GGA-PBE gives a neutral barium-on-sodium antisite defect in Na2Li2Ba3SrH12 (P-4m2) (vs. pure elements, 40 atoms/cell) a defect formation energy of 2.31 eV.